{"compound": "Ca2LaTaSe6", "space_group": "R-3", "method": "GAM", "θD from the mean sound velocity [K]": 230.8}
{"compound": "SrMgZn2F8", "space_group": "Cmmm", "method": "TASK", "me* [m_0]": 0.61}